First-principles data

zinc-blende AlP [F-43m], Cd on Al's site
functional: r2SCAN
nearest-neighbour Cd–P distance, charge state 0: 2.49 Å
Δr(Cd) from the lattice site, q = 0: 0.06 Å
nearest-neighbour Cd–P distance, charge state -1: 2.50 Å
Δr(Cd) from the lattice site, q = -1: 0.04 Å